Simulation summary

orthorhombic perovskite yttrium indium oxide | r2SCAN | ε_∞ (isotropic average): 4.222 | static refractive index n(0) averaged over directions: 2.055
Cs2TiBr4Cl2 (I4/mmm) | PET-OMat-S (machine-learned potential) (remark: without LO-TO splitting) | highest Γ-point phonon frequency: 324 cm-1
Ga2InBAs4 (Cm) | r2SCAN (remark: doubtful: the gap is so narrow that the bands may be inverted) | effective mass of electrons: 0.05 mₑ
RbCsS (P4_2/mmc) | PBEsol (remark: without LO-TO splitting) | highest Γ-point phonon frequency: 177 cm-1